Simulation summary

gas-phase reaction ZnH(OMe) → Zn + MeOH / ωB97M(2)//PBE0-D3(BJ) (remark: not checked against measurements) / one-step enthalpic barrier at 298 K: 265.9 kJ mol⁻¹